Computed values

When Cl elimination from adsorbed SiCl2F to adsorbed SiClF on Si-terminated ZrSi2(021) (lattice axes c < a < b) is calculated with optB88-vdW//rev-vdW-DF2 (remark: the same calculation in rev-vdW-DF2 missed its lab check; the saddle has no imaginary mode on a rigid slab; the barrier may be too low, as DFT didn't follow the whole path), the activation barrier from the adsorbed reactant is 0.44 eV. When H2* dissociation to 2 H* on Mo(321) pre-covered with 7.2 Br atoms/nm² (slab cell with a surface area of 1.11 nm²) is calculated with r²SCAN+rVV10//rev-vdW-DF2 (remark: the same calculation in rev-vdW-DF2 missed its lab check on clean surfaces' barriers), the activation barrier from the adsorbed reactant is 0.09 eV, the reverse activation barrier from the separately adsorbed products is 1.47 eV, the energy of the transition state relative to the gas-phase reactant is -0.25 eV and the energy of the transition state less that on the clean surface, both relative to the gas is 0.31 eV. When the reaction CH3CH(CH3)OH* → CH3C(CH3)OH* + H* on Rh(111) precovered with 2.5 Me-amd per nm² (1.57 nm² cell, Me-amd: N,N'-dimethylacetamidinate) is calculated with RPBE//rev-vdW-DF2 (remark: the reactant is unbound in this method, so this means little), the activation barrier from the adsorbed reactant is 1.83 eV. When ZrHCl3(ads) → ZrCl3(ads) + H(ads) on Al-terminated D023-ZrAl3(110) is calculated with optB88-vdW//rev-vdW-DF2 (remark: the same calculation in rev-vdW-DF2 missed its lab check), the activation barrier from the adsorbed reactant is 0.74 eV. We ran r²SCAN+rVV10//rev-vdW-DF2 on dissociation of adsorbed Al(C2H5)2 into adsorbed Al(C2H5) and C2H5 on the (101) surface of θ-CuAl2, Al/Cu-terminated (remark: the same calculation in rev-vdW-DF2 missed its lab check) and found that its activation barrier from the adsorbed reactant is 0.22 eV. We ran r²SCAN+rVV10//rev-vdW-DF2 on Ta(NH2)(HI)I4* decomposition to Ta(NH2)I4* and HI* over the N-terminated (10-11) facet of epsilon-TaN (remark: the same calculation in rev-vdW-DF2 missed its lab check; further bonds break past the saddle) and found that its activation barrier from the adsorbed reactant is 0.27 eV. When the reaction HCOOH* → HCO* + OH* on Ir(111) precovered with 1.9 (MeCp) per nm² (1.61 nm² cell) is calculated with RPBE//rev-vdW-DF2 (remark: the reactant is unbound in this method, so this means little), the activation barrier from the adsorbed reactant is 0.56 eV. When the reaction AlH3(N(CH3)3)* → AlH2(N(CH3)3)* + H* on Al-terminated Al3Ti(110) precovered with 3.6 N(CH3)2 per nm² (slab cell with a surface area of 1.4 nm²) is calculated with rev-vdW-DF2 (remark: this method missed its lab check on clean surfaces' barriers; an adsorbed state may be short-lived; it may split as it lands; the layer rearranges into a higher form than its reference, and a lower one may exist), the activation barrier from the adsorbed reactant is 0.37 eV. When the reaction Ru(C6H6)(tmm)* → Ru(tmm)* + C6H6* on Ru(0001) precovered with 7.5 NH per nm² (1.59 nm² cell, tmm: trimethylenemethane) is calculated with optB88-vdW//rev-vdW-DF2 (remark: the same calculation in rev-vdW-DF2 missed its lab check on clean surfaces' barriers; the layer has a lower arrangement that the search missed; the path may rise further; only an estimate, as no saddle converged), the activation barrier from the adsorbed reactant is 0.99 eV. When Al(CH3)2Cl(a) → Al(CH3)2(a) + Cl(a) on the Al-terminated (10-11) face of Ni2Al3 is calculated with RPBE//rev-vdW-DF2, the activation barrier from the adsorbed reactant is 0.25 eV and the energy of the transition state relative to the gas-phase reactant is -0.68 eV. We ran rev-vdW-DF2 on the reaction Al(C2H5)3* → Al(C2H5)2* + C2H5* on Al/Sc-terminated Al3Sc(111) precovered with 5.2 C2H5 per nm² (1.16 nm² cell) (remark: this method missed its lab check on clean surfaces' barriers; the layer rearranges into a higher form than its reference, and a lower one may exist) and found that its activation barrier from the adsorbed reactant is 2.02 eV and its energy of the transition state relative to the gas-phase reactant is 1.34 eV. When the reaction Al(EtCp)(CH3)2* → Al(EtCp)(CH3)* + CH3* on Al/Ru-terminated RuAl(110) is calculated with optB88-vdW//rev-vdW-DF2 (remark: the same calculation in rev-vdW-DF2 missed its lab check; an adsorbate's ring lies on the surface, and has nearly left its metal; the top lies below the separated reactants or products), the activation barrier from the adsorbed reactant is -0.01 eV. When Hf(NH3)Br* dissociation to Hf(NH2)Br* + H* on the HfN(100) surface exposing both Hf and N is calculated with r²SCAN+rVV10//rev-vdW-DF2 (remark: the same calculation in rev-vdW-DF2 missed its lab check; the barrier may be too low, as DFT didn't follow the whole path), the activation barrier from the adsorbed reactant is 0.42 eV. We ran optB88-vdW//rev-vdW-DF2 on the reaction Ti(CH3)Cp2* → TiCp2* + CH3* on Si/Ti-terminated C54-TiSi2(131) (axes a < b < c) (remark: the same calculation in rev-vdW-DF2 missed its lab check; an adsorbate's ring lies on the surface, and has nearly left its metal) and found that its activation barrier from the adsorbed reactant is 0.61 eV. When the reaction SiIN(CH3)2* → SiN(CH3)2* + I* on Si/Ti-terminated Ti5Si3(0001) is calculated with optB88-vdW//rev-vdW-DF2 (remark: the same calculation in rev-vdW-DF2 missed its lab check; the program warned about an electronic state), the activation barrier from the adsorbed reactant is 0.94 eV. We ran RPBE//rev-vdW-DF2 on CH2OH* → CHOH* + H* on Si-terminated HfSi(210) (b < c < a) and found that its activation barrier from the adsorbed reactant is 1.01 eV. When the reaction Pt(CH3)3(Cp)* → Pt(CH2)(CH3)2(Cp)* + H* on Si-terminated PtSi(011) (axes b < a < c) precovered with 5.7 Cl per nm² (slab cell with a surface area of 1.58 nm²) is calculated with rev-vdW-DF2 (remark: this method missed its lab check on clean surfaces' barriers; the surface itself rearranges; the layer rearranges into a higher form than its reference, and a lower one may exist), the activation barrier from the adsorbed reactant is 2.75 eV and the energy of the transition state relative to the gas-phase reactant is 2.32 eV. When AlF2I(a) → AlF2(a) + I(a) on the Al-terminated (100) face of NiAl is calculated with optB88-vdW//rev-vdW-DF2 (remark: the same calculation in rev-vdW-DF2 missed its lab check), the activation barrier from the adsorbed reactant is 0.16 eV and the energy of the transition state relative to the gas-phase reactant is -2.81 eV. We ran RPBE//rev-vdW-DF2 on the elementary step SiHCl3* → SiHCl2* + Cl* on the Co/Si-terminated CoSi(100) surface precovered by 3.2 Me-amd nm⁻² (1.56 nm² cell, Me-amd: N,N'-dimethylacetamidinate) (remark: the layer has a lower arrangement that the search missed; the barrier may be too low, as DFT didn't follow the whole path) and found that its activation barrier from the adsorbed reactant is 1.17 eV and its energy of the transition state relative to the gas-phase reactant is 1.21 eV. When adsorbed AlH2I → adsorbed AlH2 + adsorbed I on η2-CuAl(001) with Al/Cu termination, lattice axes labelled so that b < c < a is calculated with rev-vdW-DF2 (remark: this method missed its lab check), the activation barrier from the adsorbed reactant is 0.09 eV and the energy of the transition state relative to the gas-phase reactant is -2.12 eV. We ran optB88-vdW//rev-vdW-DF2 on the reaction Co(CH3C(O)CHC(CH2)O)(acac)* → Co(acac)* + CH3C(O)CHC(CH2)O* on Si-terminated CoSi2(111) (acac: acetylacetonate) (remark: the same calculation in rev-vdW-DF2 missed its lab check; the saddle has no imaginary mode on a rigid slab; the barrier may be too low, as DFT didn't follow the whole path) and found that its activation barrier from the adsorbed reactant is 0.00 eV. We ran RPBE//rev-vdW-DF2 on the reaction Ni(CH2CHCH2)(Cp)* → Ni(CH2CCH2)(Cp)* + H* on Ni-terminated δ-Ni2Si(100) (axes b < a < c) precovered with 7.6 H per nm² (1.05 nm² cell) (remark: the layer rearranges into a higher form than its reference, and a lower one may exist; an adsorbate's ring lies on the surface, and has nearly left its metal; the surface itself rearranges; only an estimate, as no saddle converged; the reactant is unbound in this method, so this means little) and found that its activation barrier from the adsorbed reactant is 1.03 eV. When the reaction SiH2I* → SiHI* + H* on Sc/Si-terminated ScSi(010) (axes c < a < b) is calculated with r²SCAN+rVV10//rev-vdW-DF2 (remark: the same calculation in rev-vdW-DF2 missed its lab check; a bond is so stretched that an adsorbate may be little more than its pieces; the barrier may be far too high, as the path may not begin at the reactant's lowest pose; only an estimate, as no saddle converged; a reactant or product has no intact minimum), the activation barrier from the adsorbed reactant is 0.33 eV. We ran rev-vdW-DF2 on the reaction AlH3(N(CH3)3)* → AlH2(N(CH3)3)* + H* on Al-terminated Al3Ta(110) precovered with 3.6 N(CH3)2 per nm² (slab cell with a surface area of 1.4 nm²) (remark: this method missed its lab check on clean surfaces' barriers; an adsorbed state may be short-lived; the layer rearranges into a higher form than its reference, and a lower one may exist; only an estimate, as no saddle converged; the top lies below the separated reactants or products) and found that its activation barrier from the adsorbed reactant is -0.09 eV.